GGA-PBEsol predicts that HfZrN$_2$ (hafnium zirconium nitride) (space group P$\bar{6}$m2) (-3.6% biaxial strain in the (0001) plane, other dimensions held) has a density of electronic states g(E) within roughly 0.2 eV on either side of the Fermi level of 0.264 states/eV per atom, a strain energy E$_s$ of 69.41 meV per atom and a mean in-plane normal stress in the tension-positive convention of -28.33 GPa.

rigid-ion Morse (force field) gives Ba$_3$Zr$_2$TiO$_9$ (barium zirconium titanium oxide) (space group P4/mmm) (+1% uniaxial strain along [110]) a strain energy E$_s$ of 1.066 meV per atom and a uniaxial stress (tension positive) of 2.405 GPa.

r2SCAN+rVV10 gives In$_7$GaTeSe$_7$ (space group P3m1) (+1.5% shear strain between [11-20] and [1-100]) a calculated smallest valence-to-conduction band gap at the same k-point of 0.442 eV.

GGA-PBEsol gives TiPbCSn (space group P3m1) (at 1 GPa) a volume of 20.1 Å^3/atom.